| formula | symmetry | case | experiment | functional | calculated Eg [eV] |
|---|---|---|---|---|---|
| Sr2Ca2Mg (110) surface | I4/mmm | 14.7 Å thick | - | HSE | 0.00 |
| Pt4Sn (100) surface | I4/m | 9.4 Å thick | - | MS0 | 0.00 |
| In3Al2Sb5 | Imm2 | (100) surface, 9.0 Å film | - | HSE | 1.31 |
| NbS2 | P-6m2 | 2D slab, 4 layers thick | bulk NbS2 (2H, P63/mmc): band gap = 0 eV (a metal, no gap) | r2SCAN+D3(BJ) | 0.00 |
| Mg2PbSiP4 | I-4 | - | - | GGA-PBEsol | 0.85 |
| PtZn7Ag | Fmm2 | - | - | DFT-LDA | 0.00 |
| ZnTiO3 (010) surface | Cmc21 | 13.7 Å thick | bulk ZnTiO3 (R-3): band gap = 3.1 eV | HISS | 4.76 |
| K3InBr4 (100) surface | I4/mmm | 6.5 Å thick | - | HSE | 3.91 |